DFT results

- fluorinated monoclinic HfO2(-111), with 18.3 F per nm², Hf atom (in HfI3; bonded to 3 I, and to 3 F of the surface) of reacted HfI4 (split into HfI3 (on F) and I (on Hf)), coverage 0.76 per nm²: HSE06 ΔSCF on r²SCAN+rVV10 geometries (remark: not checked against measurements; the surface is metastable, as it has a lower form; other products may be lower; less sure for a transition metal in a compound) XPS chemical shift of Hf 4f7/2 vs. Hf bonded to 4 I in HfI4(g) -0.17 eV